Simulation summary

[r²SCAN molecular dynamics] bare buckled-dimer Si(100)-p(2×2) + H (13.5 nm⁻²), recoil ejection of H from the surface, one trajectory with 4.337 eV imparted along the outward normal to the topmost atom, H, held to the surface by 1 H-Si bond, 1.18 nm² surface cell at 0 K: magnetic moment from the spin density inside the H's atomic spheres at a simulation time of 1.93 fs = 0.00 μB, magnetic moment from the spin density inside the H's atomic spheres at a simulation time of 4.19 fs = 0.00 μB, magnetic moment from the spin density inside the H's atomic spheres at a simulation time of 7.17 fs = 0.26 μB, magnetic moment from the spin density inside the H's atomic spheres at a simulation time of 11.07 fs = 0.33 μB, magnetic moment from the spin density inside the H's atomic spheres at a simulation time of 17.61 fs = 0.36 μB